crystal  symmetry  case  theory  remark  result
AuCaGa₂Pd  No. 119  2.5 GPa  DFT (LDA)  -  electronic DOS in a window of about ±0.2 eV centered on the Fermi energy 0.459 states/eV per atom
O₆Pd₂Sr  No. 162  -  PET-OMat-S (machine-learned potential)  -  bulk modulus K 87 GPa
C₂H₈ClN₅O  No. 2  -  r2SCAN+D3(BJ)  doubtful  direction-averaged hole mass mh (harmonic mean) 3.769 m0
CsSnTe₂  No. 140  -  vdW-DF-cx  -  formation energy from the elements -0.7 eV/atom
Cd₃MgSeTe₃  No. 160  -  DFT-PBEsol  -  electron effective mass m* 0.08 m0
Ni₂Pd  No. 164  -  DFT (LDA)  -  net magnetization 0.5 μB/atom
AlGaSe₃  No. 36  -  LMBJ  -  electron effective mass m* 0.46 m0
Cd₂MgO₅Zn₂  No. 1  -3% biaxial strain parallel to (001)  DFT-PBEsol  doubtful: it relaxed to a cell whose proportions differ from the given one's by over 8%  calculated direct gap Eg,dir 0.349 eV
RbSrRhF6  F-43m  -  DFT-HSE06  -  crystallographic density Dx 4.762 g/cc; average distance from each atom to its closest neighbor 2.167 Å; cell length a 8.163 Å; average Sr-site bond length (12 nearest neighbors) 2.887 Å
Cu₆GeNi  No. 187  -  SevenNet-l3i5 (machine-learned potential)  -  volume 12 Å^3/atom
Heusler Fe₂GaTi  -  +0.75% biaxial strain parallel to (001)  DFT-PBEsol  -  calculated bandgap energy 0.0 eV
La6MoO12  R-3  -  TASK  -  calculated bandgap energy 3.3 eV